DFT results

PET-MAD-S 1.6 (machine-learned potential) run on MoSe3 (space group Imma) finished: maximum phonon frequency at Γ (simulation cell) = 294.6 cm⁻¹